crystal, symmetry, case, theory, remark, result
ZrNi2Si2, I4/mmm, -, DFT-PBEsol, not checked against measurements, electron-phonon coupling constant λ 0.282; λ_tr (∥ a) 0.306; transport electron-phonon coupling constant λ_tr along c 0.316; Allen-Dynes logarithmic average phonon frequency 21.4 meV
interstitial chlorine in amorphous indium gallium zinc oxide (In:Ga:Zn = 3:1:1), -, "at a site where it relaxes in charge state -1 to a chloride ion with Cl–In bond lengths of 2.67, 2.85 and 2.90 Å, Fermi level at the CBM, relative to ½Cl2", DFT-r2SCAN, a learned potential made the glass; not checked against measurements; one site in one model, E^f (q = -1) -0.54 eV
amorphous ternary oxide containing indium and zinc in a mole ratio of 1 to 1, -, "In atom (bonded to 5 O at 2.07 to 2.29 Å), no defects, quench #1", DFT-r2SCAN, "such values missed their lab check, which had only other elements; a learned potential made the glass", C_Q (e²qQ/h) of ¹¹⁵In -229 MHz; quadrupolar asymmetry 0.31
clean (110) surface of GaAs, -, "Br atom (bonded to Ga of the surface) of reacted HBr (split into Br (on Ga) and H (on As)), surface concentration Γ = 0.74 nm⁻²", r2SCAN on r2SCAN+rVV10 geometries, other products may be lower, "Br Bader charge (ground state) -0.58 e; Br Bader charge (core-hole state, incl. hole charge) 0.08 e; extra electrons in the adsorbate's Bader volumes with the core hole relative to the ground state (overestimate of charge transfer) 0.33"
clean (111) surface of copper, -, "reaction Hf(NMe2)4 → C8H23HfN4* + H* (by C-H scission; Hf(NMe2)4 = tetrakis(dimethylamido)hafnium) at a full inhibitor layer of hexafluoroacetylacetone (enol) (bound by Hhfac → C5HO2F6* + ½ H2; 2.7 per nm²), 1.48 nm² surface unit cell", r2SCAN+rVV10, "not checked against measurements; the inhibitors move aside, over an unknown barrier", E_TS − E(separated reactants) 0.18 eV; transition-state energy relative to the adsorbed state 0.82 eV; energy of the adsorbed products relative to the separated reactants -0.23 eV
Si2N2O, Cmc21, "O vacancy defect (Vac(O)), lowest-energy configuration for each charge state", DD-r2SCAN, not checked against measurements, "relaxation volume ΔV_rel of the +2 charge state, Fermi energy at the valence band edge 3.1 Å³; relaxation volume ΔV_rel of the +2 charge state, Fermi energy at the conduction band edge 23.3 Å³; rate of change of the formation energy with equibiaxial tensile strain in (001), charge +2, Fermi level at the top of the valence band -24 meV/%; dE^f/dε under [100] uniaxial tension, charge state +2, E_F = E_V 71 meV/%"
bare (001) face of TiSi2 in the C54 structure (Strukturbericht notation), -, "reaction Hf(NMe2)4 → C8H23HfN4* + H* (by C-H scission; Hf(NMe2)4 = tetrakis(dimethylamido)hafnium) at a full inhibitor layer of acetylacetone (enol) (bound by Hacac → C5H7O2* + H*; 2.6 per nm²), cell footprint 1.57 nm², gas pressure set to 10 Pa", transition-state theory on r2SCAN+rVV10, not checked against measurements; the slab has a lower form; with estimated vibrations, Arrhenius activation energy of the reaction from the adsorbed state at 250 °C 1.81 eV; log10 of the pre-exponential factor for the reaction from the adsorbed state in s⁻¹ at 250 °C 8.1; log10 of the rate constant from the adsorbed state in s⁻¹ at 250 °C -9.3; log10 of the reaction probability at 250 °C -22.5
5-atom Mo nanocluster on a bare rutile TiO2(110) support, -, "most stable cluster geometry obtained, surface reaction not included", r2SCAN+rVV10, this method missed its lab check; the program warned about an electronic state; depends on the slab's thickness, "−E_form per atom of the adsorbed cluster, relative to isolated adatoms (positive = stable) 1.56 eV; dissociation energy for loss of one atom as an isolated adatom 2.28 eV; per-atom energy with the bulk metal as zero 2.00 eV; E_b/n relative to isolated gas-phase atoms (positive = bound) 3.99 eV; ΔE of fission into supported clusters of size 3 and 2 3.34 eV"
pristine rhodium (111) substrate, -, "surface Rh atom (bonded to 2 H and 9 Rh; 0.1 Å above the adsorbate-free surface's top heavy atom) beside the adsorbed product of the step SiH3* → SiH2* + H* (earlier: SiH4 dissociates at its bond to H), surface concentration Γ = 1.01 nm⁻²", RPBE ΔSCF on r2SCAN+rVV10 geometries, "its lab check passed, but had no case like this; two H had left the Si atom beforehand, which the equation doesn't show; the product may have lower forms", Rh 3d5/2 XPS peak position on a Fermi-referenced binding-energy scale calibrated with one measured line 306.87 eV; ΔBE(Rh 3d5/2) vs. the substrate peak -0.35 eV
rutile TiO2 with 2 Y for Ti and 1 O vacancy in 8 formula units, -, "lowest arrangement found, (110) film clamped to the lattice of IrO2, space group P1, the ideal rutile cell's axes a ≤ b", DFT (LDA), "not checked against measurements; the rutile cell is partly reconstructed; functionals disagree on how polar it is; for one orientation of the dopants; the cell is polar, so this may be a frozen ferroelectric's response; undoped rutile TiO2 comes out much too soft; includes local shifts around the defects", formal-charge ionic polarization 13.4 μC/cm2
"antipolar orthorhombic (Pbca) HfO2 doped with 3.12 cat.% Ba, charge-compensated by oxygen vacancies on 1.56% of the O sites", -, "in-plane lattice fixed to the polar phase's (001) plane at +2% biaxial strain, most stable orientation of this phase, one Hf31BaO63 special quasirandom structure", DFT-r2SCAN, not checked against measurements, shortest lattice parameter of the pseudocubic cell 4.949 angstrom; intermediate pseudocubic lattice parameter 5.134 angstrom; length of the longest pseudocubic cell edge 5.375 angstrom
Si–Ge bond cleavage in SiH2(GeH3)-GeH3 (SiGe cluster model) by HF2⁻ and NH4⁺ in aqueous solution, -, "explicit solvation by 3 extra waters, 1 molar etchant in preassociated form, associative channel", ωB97M-V/C-PCM//B3LYP-D4, "this method missed its lab check; rough, as its top isn't a saddle; ωB97M-V's barriers for Ge and SiGe are far above those from measured etch rates", "effective activation Gibbs energy at 25 °C (maximum rise above the lowest preceding minimum, reactants included) 93.0 kJ/mol; base-10 logarithm of the per-bond Eyring rate in s⁻¹ at 25 °C and a pre-associated etchant concentration of 1 mol L⁻¹ -3.5"
β-Si3N4(0001) with 6.0 NH2/nm² and 6.0 NH/nm², -, "band of the symmetric N-H stretch of weakly hydrogen-bonded NH2 bonded to Si (2 modes per cell) at the reacting site after the step N-MoF5* + N2H4 → N-MoF4(NHNH2)* + HF (earlier: MoF6 binds at N-H and loses F as HF; one surface proton had also moved), 1.5 nm² supercell", rev-vdW-DF2, not checked against measurements; the product may have lower forms, I_IR per cell (E ⊥ surface) 2.8 km/mol
single Na atom on freestanding h-BN monolayer with a 21.8° tilt grain boundary of pentagon-heptagon (5-7) pairs containing B-B bonds, -, "adsorbed state reached from the upper face, periodic substrate layer of 96 atoms", r2SCAN+rVV10, "the cell has a second, opposite boundary", "HOMO level, with the atom-side vacuum level as zero -2.85 eV; absolute LUMO level on the vacuum scale, atom side -2.01 eV"
triply O-backbonded Si dangling bond near the interface of nitrogen-incorporated SiO2 on Si(001), -, "5.8 Å into the amorphous SiO2 from interface 1, total charge 0, reaction: Si• + H2 → Si-H + H", r2SCAN+rVV10, one path at one site in one model; the same calculation in HSE06 missed its lab check, forward activation energy 0.38 eV; barrier height for the reverse reaction 0.20 eV; reaction energy ΔE_r (E_FS − E_IS) 0.18 eV
rhombohedral (R3m) InGaZnO4 in which 4% of the Ga is replaced by Al ([Al] = 4.9×10²⁰ cm⁻³), -, "gallium and zinc occupying different crystal layers, neutral dopant superlattice, r2SCAN cell parameters of the undoped host, SOC excluded", LAK on r2SCAN geometries, not checked against measurements, "doped-to-undoped conduction band velocity ratio at the filling level for one electron per dopant, corrected for supercell band folding 0.99; spectral weight of the unfolded conduction band at the level corresponding to one electron per dopant 100 %; contribution of aluminum orbitals to the conduction band at the hypothetical Fermi surface for one electron per dopant 0.2 %; fraction of the conduction band on the replaced host atom prior to doping, at the filling level for one electron per dopant 0.7 %"
the gas-phase reaction SnEt4 + H2S → SnEt3(SH) + C2H6, -, -, CCSD(T)//PBE0-D3(BJ), not checked against measurements; the barrier from the reactants' complex may be much higher, single-step enthalpy barrier at 298 K from separated reactants 141.8 kJ/mol
slab of Ge(110) whose top-layer atoms are each capped with one H, -, "etch step (*Ge)(*GeH)GeF2 + HCl(g) → (*Ge)GeClF2 + *GeH2 (HCl breaking the Ge-Ge chain bond; once the site has reacted with 1 HF), 1.36 nm² supercell", r2SCAN+rVV10, "its k-points omit Γ, so the gap may be too wide", "highest occupied orbital energy of the initial slab on the absolute vacuum scale -5.24 eV; position of the slab's lowest empty level prior to reaction, with the vacuum level set to zero -3.19 eV"
clean (0001) surface of cobalt, -, "reaction Ru(EtCp)(NC4H4) → C11H12NRu* + H* (by C-H scission; Ru(EtCp)(NC4H4) = (ethylcyclopentadienyl)(pyrrolyl)ruthenium), 0.84 nm² surface unit cell", rev-vdW-DF2//r2SCAN+rVV10, r2SCAN+rVV10 missed its lab check on barriers; a higher saddle may lie on the way; crowded by its periodic images; the adsorbed molecule has a nearly broken bond, transition-state energy relative to the adsorbed state 1.28 eV
single Al adatom on the Al_0.75Ge_0.25 surface alloy on Al(111) (alloyed in the top layer only), -, -, transition-state theory on r2SCAN+rVV10, "not checked against measurements; the added element's arrangement is assumed; the prefactor is assumed, and may be tenfold off", adatom-surface atom exchange rate per path at 25 °C 2e+09 s⁻¹; adatom-surface atom exchange rate per path at 100 °C 9e+09 s⁻¹; adatom-surface atom exchange rate per path at 250 °C 5.1e+10 s⁻¹; adatom-surface atom exchange rate per path at 400 °C 1.3e+11 s⁻¹
anatase TiO2 with 4 Ga for Ti and 2 O vacancies in 8 formula units, -, "lowest arrangement found, stress-free, space group P1, the ideal anatase cell's axes a ≤ b", DFT (LDA), "not checked against measurements; the anatase cell is probably only metastable; the anatase cell is partly reconstructed; an anion lies between two sites, so this means little; includes local shifts around the defects", average polar shift of Ti in the a direction 0.025 angstrom; mean Ti polar displacement ⟨u_b⟩ 0.053 angstrom; mean Ti polar displacement ⟨u_c⟩ 0.124 angstrom; formal-charge ionic polarization 24.0 μC/cm2
pristine molybdenum (110) substrate, -, "surface Mo atom (bonded to 10 Mo, and to Cl and Ti of the adsorbate; level with the adsorbate-free surface's top heavy atom; one of 4 alike) beside reacted TiCl4 (split into Cl2Ti (on Mo) and 2 × Cl (on Mo)), surface concentration Γ = 0.89 nm⁻²", RPBE ΔSCF on r2SCAN+rVV10 geometries, "its lab check passed, but had no case like this; other products may be lower", Mo 3d5/2 XPS peak position on a Fermi-referenced binding-energy scale calibrated with one measured line 227.65 eV; ΔBE(Mo 3d5/2) vs. the substrate peak -0.25 eV
4H-SiC, P63mc, "Si-site Re (Re(Si)), substitutional 2b site bonded to 4 C, mean bond length at the site 1.89 Å, chemical-potential limit that minimises the formation energy, μ_Re − μ_Re(elemental) = -0.13 eV, μ_Si − μ_Si(elemental) = -0.59 eV", r2SCAN with HSE06 band edges, not checked against measurements, defect formation energy at the valence band maximum (q = +2) 2.01 eV; defect formation energy at the valence band maximum (q = +1) 2.39 eV; defect formation energy at the valence band maximum (q = 0) 4.47 eV; defect formation energy at the valence band maximum (q = -1) 7.14 eV; defect formation energy at the valence band maximum (q = -2) 10.79 eV; formation energy (E_F = E_g/2) 3.96 eV
CpH(ads) → Cp(ads) + H(ads) on Ir(111), -, -, r2SCAN+rVV10//rev-vdW-DF2, not checked against measurements, ΔE_rxn (species adsorbed separately) -0.46 eV